Simulation summary

Formula; Symmetry; Functional; Bulk elastic modulus [GPa]
C₃H₉IPb; P2₁/m, no. 11; PET-OMAD-S+D3(BJ) (machine-learned potential); 8